DFT results

At the hybrid DFT (HSE06) level, monoclinic BaGe4O9 (C2) shows a formation enthalpy of -1.96 eV per atom. According to DFT (r2SCAN), chalcopyrite SnCdAs2 (I-42d) has a formation enthalpy of -0.20 eV per atom. When it is measured, the formation enthalpy is -60.7 kJ/mol, or -0.157 eV/atom. According to DFT (r2SCAN), orthorhombic Ga6Rh5 (Immm) has a formation enthalpy of -0.68 eV per atom. At the vdW-DF-cx level, monoclinic Hf8GeTe7Se32 (C2/m) shows a formation enthalpy of -0.65 eV per atom. At the r2SCAN+rVV10 level, tetragonal Ag2RaGeS4 (I-42m) shows a formation enthalpy of -0.91 eV per atom. According to DFT (r2SCAN), Ti20Ta4C12N (P-3m1) has a formation enthalpy of -0.81 eV per atom. According to DFT (r2SCAN), triclinic TiHf3O8 (P-1) has a formation enthalpy of -3.65 eV per atom. At the r2SCAN+rVV10 level, trigonal CuLuTe2 (P3m1) shows a formation enthalpy of -0.95 eV per atom. According to hybrid DFT (HSE06), trigonal Pt3P2S8 (P-3m1) has a formation enthalpy of -0.44 eV per atom. According to DFT (r2SCAN), Ti2AlB2 (P-6m2) has a formation enthalpy of -0.83 eV per atom. According to DFT (r2SCAN), orthorhombic GaV3N (Cmcm) has a formation enthalpy of -0.77 eV per atom. According to r2SCAN+rVV10, HgGeS (P21/m) has a formation enthalpy of -0.12 eV per atom. At the DFT (r2SCAN) level, YRh2Si2 (I4/mmm) shows a formation enthalpy of -1.19 eV per atom. At the DFT (r2SCAN) level, CuSi15N32 (R-3) shows a formation enthalpy of -0.51 eV per atom. At the DFT (r2SCAN) level, beta-NaFeO2-type MgSiN2 shows a formation enthalpy of -1.37 eV per atom. According to DFT (r2SCAN), CsAuCl3 (Pm-3m) has a formation enthalpy of -1.21 eV per atom. At the rev-vdW-DF2 level, triclinic TaSb7F40 (P-1) shows a formation enthalpy of -2.35 eV per atom. According to DFT (r2SCAN), cubic GaCo2Sc (Fm-3m) has a formation enthalpy of -0.35 eV per atom. At the DFT (r2SCAN) level, rhombohedral CoTa (R-3m) shows a formation enthalpy of -0.14 eV per atom. According to hybrid DFT (HSE06), rhombohedral InY24La7O48 (R-3) has a formation enthalpy of -3.59 eV per atom. At the DFT (r2SCAN) level, hexagonal Ti4InN3 (P6_3/mmc) shows a formation enthalpy of -1.60 eV per atom. At the DFT (r2SCAN) level, monoclinic GaCa2GeN (P2_1/m) shows a formation enthalpy of -0.85 eV per atom. According to r2SCAN+rVV10, orthorhombic ZrSc2O (Cmmm) has a formation enthalpy of -1.61 eV per atom. At the HSE06+D3 level, monoclinic AlCdAgTe3 (Cc) shows a formation enthalpy of -0.40 eV per atom. At the DFT (r2SCAN) level, pyrochlore Ti2Yb2O7 shows a formation enthalpy of -3.44 eV per atom. At the r2SCAN+rVV10 level, rhombohedral AlScCO (R-3m) shows a formation enthalpy of -1.95 eV per atom. At the r2SCAN+rVV10 level, HoCu4Al8 (I4/mmm) shows a formation enthalpy of -0.34 eV per atom. At the DFT (r2SCAN) level, ZrGeO4 (I41/amd) shows a formation enthalpy of -2.78 eV per atom. According to HSEsol, cubic Cd3MgSe4 (P-43m) has a formation enthalpy of -0.90 eV per atom. According to r2SCAN+rVV10, ZnAu2SnTeS3 (Cm) has a formation enthalpy of -0.25 eV per atom. According to r2SCAN+rVV10, tetragonal Zn23Cd8AgTe32 (P-42m) has a formation enthalpy of -0.49 eV per atom. According to DFT (r2SCAN), monoclinic VNa2O3 (C2/m) has a formation enthalpy of -2.29 eV per atom.